DFT results

detailed balance with unit sticking on rev-vdW-DF2 gives SiBrCl3 adsorbed on Si-terminated ZrSi2(021) (axes c < a < b) (remark: this method missed its lab check on binding energies) a log10 k_des (s⁻¹) at 200 °C of 12.9, a log10 k_des (s⁻¹) at 300 °C of 13.4 and a log10 k_des (s⁻¹) at 400 °C of 13.8.
detailed balance with unit sticking on optB88-vdW//rev-vdW-DF2 gives atomic F adsorbed on Rh(111) (remark: the same calculation in rev-vdW-DF2 missed its lab check on binding energies) a log10 k_des (s⁻¹) at 200 °C of -25.2, a log10 k_des (s⁻¹) at 300 °C of -18.3 and a log10 k_des (s⁻¹) at 400 °C of -13.5.